Calculations on a free-standing cubic (P-43m) HfO2(111) slab with 5 cation layers (in-plane lattice relaxed, with areas as cut, bare, held to its symmetry) with r²SCAN on r²SCAN+rVV10 geometries (remark: not checked against measurements) yield a parent-crystal ΔE vs. bulk monoclinic (P21/c) of 176.4 meV per cation. With r²SCAN on r²SCAN+rVV10 geometries, we obtain for a free-standing (001) film of 8 cation layers cut from tetragonal (P42/nmc) ZrO2 (indexed on a 3.6 × 3.6 × 5.2 Å cell, with 2 × (O replaced by 2 F) on each face per 26 Å² cell) (remark: not checked against measurements) a parent-crystal ΔE vs. bulk monoclinic (P21/c) of 79.8 meV per cation. Calculations on an isolated slab with 5 metal-atom layers built from bulk ferroelectric Pca21 Hf0.5Zr0.5O2 in the (011) orientation (polar axis c, Hf and Zr in alternate planes, bare) with PBEsol on r²SCAN+rVV10 geometries (remark: not checked against measurements) yield a parent-crystal ΔE vs. bulk monoclinic (P21/c) of 55.2 meV per cation.